DFT results

Al$_{6}$As$_{5}$P (R3); SCAN (remark: doubtful: it includes the strain energy of another functional's geometry); energy of formation -0.6 eV/atom
Al$_{6}$Ru$_{5}$ (Immm); r2SCAN; energy of formation -0.6 eV/atom
LuTe$_{2}$Tl (P6$_{3}$/mmc); BEEF-vdW; energy of formation -1.0 eV/atom
Cd$_{4}$HgO$_{5}$ (C2/m); PBEsol; energy of formation -0.9 eV/atom
Ge$_{3}$N$_{2}$Sc$_{8}$Sn (Amm2); HSE06 (remark: doubtful: it includes the strain energy of another functional's geometry); energy of formation -1.2 eV/atom
MgK2SiSe4 (I-42m); r2SCAN; energy of formation -1.0 eV/atom
BaSn$_{2}$Te$_{3}$ (P$\bar{3}$m1); HSE06; energy of formation -0.8 eV/atom
pyrochlore Lu$_{2}$O$_{7}$V$_{2}$ (Fd$\bar{3}$m), FM; PBEsol; energy of formation -3.0 eV/atom
Ba$_{3}$SSe$_{2}$ (Immm); PBEsol; energy of formation -2.1 eV/atom
Ag$_{2}$GaInS$_{4}$ (I$\bar{4}$2m); WC (remark: doubtful: it includes the strain energy of another functional's geometry); energy of formation -0.5 eV/atom
Br$_{4}$Cl$_{2}$IrRb$_{2}$ (I4/mmm); MS-PBEl (remark: doubtful: it includes the strain energy of another functional's geometry); energy of formation -1.0 eV/atom
NbCo6Mo (P4/mmm); SevenNet-l3i5 (machine-learned potential); energy of formation -0.1 eV/atom
AlC$_{4}$HfTa$_{2}$ (P1), P1 ordered phase, 58% dissimilar pairs; PET-MAD-S 1.6 (machine-learned potential); energy of formation -0.6 eV/atom
IrTi$_{5}$ (P4/mmm); HSE06; energy of formation -0.4 eV/atom
Au4AgGa (Cmmm); PBEsol; energy of formation -0.1 eV/atom
CaTiN2 (I-42d); LDA; energy of formation -1.7 eV/atom
AuIrNi$_{6}$ (P4/mmm); PBEsol; energy of formation 0.0 eV/atom
GaIrSrTi (F$\bar{4}$3m); r2SCAN; energy of formation -0.2 eV/atom
Be$_{3}$Hg$_{2}$S$_{8}$Zn$_{3}$ (P3m1); r2SCAN; energy of formation -0.8 eV/atom
Se$_{6}$TiVZr (Cm); MS-B86bl (remark: doubtful: it includes the strain energy of another functional's geometry); energy of formation -1.0 eV/atom
IrLi$_{5}$O$_{4}$ (C2/m); LDA; energy of formation -1.9 eV/atom
Cd$_{3}$S$_{2}$Te$_{4}$Zn$_{3}$ (P3m1); SCAN+rVV10; energy of formation -0.5 eV/atom
Au$_{3}$Ni$_{5}$Sn$_{4}$Zr$_{4}$ (P$\bar{4}$3m); r2SCAN; energy of formation -0.4 eV/atom
CrMnPt6 (P4/mmm); rMS-RPBEl; energy of formation -0.4 eV/atom